Simulation summary

A surface Al atom (bonded to 6 Ru and 3 Al, and to N of the adsorbate; 0.1 Å above the adsorbate-free surface's top heavy atom) beside intact adsorbed NH on bare RuAl(110) (coverage 1.00 per nm²) was studied in r²SCAN+rVV10, where its smallest bond length d(Al–Ru) equals 2.51 Å, its maximum bond distance r_max(Al–Ru) equals 2.75 Å, its Al-Al bond length (min) equals 2.89 Å, its largest bond length d(Al–Al) equals 2.99 Å and its surface–adsorbate Al–N bond length equals 1.87 Å.